At the HSE06-D3(BJ)//r²SCAN+rVV10 level, the reaction O-GaMe2* + H2O + H2O → O-GaMe(OH)* + CH4 + H2O (co-reactant's ligand exchange; following O-H* + GaMe3 → O-GaMe2* + CH4; the grafted Ga is bonded to one O and one OH of the surface) on α-cristobalite SiO2(101) with 4.9 single Si-OH groups per nm² (1.63 nm² cell) (remark: not checked against measurements) shows a coadsorption energy E_co-ads of both molecules before they react, negative if bound of -1.56 eV, a net reaction energy including product desorption, from separated reactants to separated products of -1.08 eV, a reaction energy to the adsorbed product state, referenced to the separated reactants, before desorption of -2.12 eV and a ΔE_des for release of both gas-phase products of 1.04 eV.